BaPtAs₂O₈ (space group C2/m) | HSE06 | theoretical largest energy gap near the Fermi level 3.371 eV | theoretical ε(lowest unoccupied) − ε(highest occupied) 3.371 eV
CuGa₃As₂Te₂ (space group P4̄m2), point defect Bi_As, site fraction 1/8 | AM05 (remark: doubtful: it includes the strain energy of another functional's geometry) | substitution energy 0.97 eV
2H-MoSe2 (space group P63/mmc), Pd substituting for Mo, 1 in 8 | PBEsol+DMFT | largest long-lived d-shell local moment in the paramagnetic state 0.232 μ_B | max. d-shell μ_inst 1.784 μ_B
Y5SnS4 (space group I4/m) | WC | mean density of states in a window of roughly ±0.2 eV centred on E_F 0.412 states/eV per atom
Sc₆RuGa₂ (space group P6̄2m) | PET-OMat-S (machine-learned potential) | V/N 20.9 A^3/atom
BaZn₂InSn(100) slab (space group P4/nmm), t_film = 7.0 Å | HISS | mean density of states in a window of roughly ±0.2 eV centred on E_F 0.371 states/eV per atom
V₁₅Ru (space group Pm3̄m), point defect Cr_V (site 4 of 4), site fraction 1/30 | LDA | mean density of states in a window of roughly ±0.4 eV centred on E_F 1.410 states/eV per atom
Sc6GeS5 (space group C2/m), P substituting for S (site 3 of 3), 1 in 20 | PBEsol | substitution energy 0.65 eV
SnTiNb₂S₈, point defect Va_S⁰ (site 6 of 8) in a sheet, 36-atom cell, chemical potentials of the pure elements | PBEsol | ΔE_f 0.72 eV
rutile iridium oxide, point defect Y_Ir, site fraction 1/8 | HSE06 | mean density of states in a window of roughly ±0.4 eV centred on E_F 0.360 states/eV per atom
NbW2Mo (space group Fm-3m), Ta substituting for Nb, 25% Ta | r2SCAN | unit cell dimension a 6.382 Å | ⟨d⟩ from the doped site to its 8 NNs 2.766 Å | change in cell volume per atom -0.028 %
Al₄SnSiSe₂ (space group I4̄) | BLYP (remark: doubtful: it includes the strain energy of another functional's geometry) | mixing enthalpy with respect to I4̄2d Al₂SiSe and I4̄2d Al₂SnSe 12.72 meV per atom
Mn2FeAl (space group F-43m), neutral Mn-on-Fe antisite, 32-atom cell | r2SCAN (remark: doubtful: a reported test of magnetic order or of stability may not show what is said of it) | total magnetic moment per cell 74.38 μ_B | max. atomic spin moment m_s 3.610 μ_B
InSnBr₃(101̄0) slab (space group R3̄), t_film = 4.5 Å | HSE12s | VBM depth below vacuum 6.23 eV
MgCoAs (space group Pnma) | HISS | theoretical bandgap 0.00 eV
MgYAl₄, slab cut parallel to the (100) plane, t_film ≈ 9 Å, surface ∥ parent {11-20}_hex | BLYP | electron work function 3.33 eV